First-principles data

reaction Hf(HCl)Cp(NH)Cl2* → HfCp(NH)Cl2* + HCl* on Hf/N-terminated HfN(100) by RPBE//rev-vdW-DF2 (remark: an adsorbate's ring lies on the surface, and has nearly left its metal; the barrier may be far too high, as the path may not begin at the reactant's lowest pose; only an estimate, as no saddle converged; a reactant or product has no intact minimum) → ETS − EIS, with the adsorbed reactant as initial state 0.11 eV
6-coordinate surface site on α-AlF₃(011̄2), ligand transfer F* + BCl3 → Cl* + BFCl2, which hands Cl to a top Al atom (originally bonded to 6 F), lateral cell area of 1.92 nm² by rev-vdW-DF2//r2SCAN+rVV10 (remark: r2SCAN+rVV10 missed its lab check on barriers; a lower path may exist) → activation energy from the adsorbed state 0.78 eV, ETS − E_separated reactants -0.03 eV, ETS − E_intermediate for the reverse step 0.64 eV
the reaction SiCl2OC(CH3)(CHC(CH3)(O))* → acac* + SiCl2* on Co/Si-terminated CoSi2(110), acac: acetylacetonate by RPBE//rev-vdW-DF2 → ETS − EIS, with the adsorbed reactant as initial state 0.30 eV
a-In–Ga–Zn–O with cation ratio In:Ga:Zn = 2:3:1, In atom (with a share of the trapped electrons; neighbours O at 2.17, 2.21, 2.23 and 2.28 Å; nearest metal In at 2.85 Å; 1.71 Å from the defect) at an O vacancy (charge 0; the missing O was bonded to 3 In and 1 Ga; nearest metals In at 1.7 Å, In at 2.3 Å, Ga at 2.5 Å, Ga at 2.8 Å and In at 2.8 Å) by r²SCAN (remark: not checked against measurements; a learned potential made the glass; with the core hole its sign may differ) → initial-state chemical shift of the In 1s binding energy from its mean in the defect-free film 0.29 eV, In 1s BE shift (initial state only, same atom, defective minus pristine) 0.20 eV
second intermediate in the aqueous cleavage of the B-O bond of B(OH)F-OSi(OH)3 (a cluster model of borosilicate glass) by water (helped by NH3), 3 further explicit waters, etchant at 1 mol/L, associative path; at this point: adduct by ωB97M-V/SMD//B3LYP-D4 → WBI(B–O_leaving) 0.78, intrinsic atomic orbital partial charge on the central boron atom 0.94 e, leaving-oxygen IAO charge -0.91 e
β-silicon carbide, Cu replacing Si, 3C polytype, charge 0, spin 3/2, about Td symmetry, nucleus: Si with 4 C at 1.89 Å, 5.34 Å from the atom with the most spin, mean of 12 alike by HSE06 (remark: the isotropic part lacks core polarization) → ²⁹Si HFC Axx (principal value of smallest magnitude) 0.61 MHz, ²⁹Si principal hyperfine coupling constant (intermediate in magnitude) 0.94 MHz, ²⁹Si principal hyperfine coupling constant of largest magnitude 1.00 MHz
Ge_i in amorphous Ni₆₀Nb₄₀, initially placed in the largest voids and relaxed, averaged over sites by PBEsol on r2SCAN geometries (remark: the same calculation in r2SCAN missed its lab check; a learned potential made the glass; single hops understate the barrier to diffusion) → single-hop diffusion barrier, easiest hop 1.29 eV
alpha-quartz silica, pair made of S replacing O and H in an interstitial position, charge 0, spin 1/2, about C1 symmetry, nucleus: O with 2 Si at 1.61 Å, 2.57 Å from the atom with the most spin by HSE06 (remark: this charge is never the stable one) → p-projected spin magnetization within the atom's PAW sphere 0.013 electrons
adsorbate-free Mo(100), recoil ejection of Mo from the surface, surface-normal outward recoil of the topmost Mo (9 Mo-Mo bonds to the surface), lateral cell 0.79 nm², 0 K by r2SCAN molecular dynamics (remark: this method missed its lab check on differences between elements' cohesive energies) → critical recoil energy 6.59 eV, threshold recoil energy normalized to the frozen-atom removal energy 1.03
SiO₂/Si(110), O atom (bonded to 1 P at 1.59 Å and 1 Si at 1.60 Å with an angle of 166°; bonded to the added P; 4.0 Å into the amorphous SiO2 from the interface) at a Si dangling bond (backed by three O) with P in place of the Si (charge 0; 4.3 Å into the amorphous SiO2 from the interface) in a stack by r2SCAN ΔSCF on HSE06 geometries (remark: atoms' shifts narrowly missed their lab check; one small model of the interface) → O 1s core-electron binding energy shift (ΔCEBE), zeroed at the interior average of the amorphous SiO₂ film without the defect -0.19 eV
Ge(111), with one H on each top Ge atom, etch step (*Ge)SiF3 + H2O(g) → *GeH + SiF3(OH)(g) (H2O breaking the last Si-Ge back bond), 1.25 nm² cell by r2SCAN+rVV10 (remark: this method missed its lab check on barriers) → activation energy from the adsorbed state 1.33 eV, energy of the transition state with respect to the infinitely separated reactants 1.09 eV, reverse activation barrier with respect to the adsorbed final state 2.11 eV, max(E_later − E_earlier) over all pairs of states on the reaction pathway, desorption included 1.33 eV
the reaction Ni(Me-amd)* + H* → Ni* + HMe-amd* on Ni/Si-terminated NiSi(010) (axes b < a < c), HMe-amd: N,N'-dimethylacetamidine, Me-amd: N,N'-dimethylacetamidinate by rev-vdW-DF2 (remark: this method puts whole depositions too far uphill) → ΔE_rxn (species adsorbed separately) 0.24 eV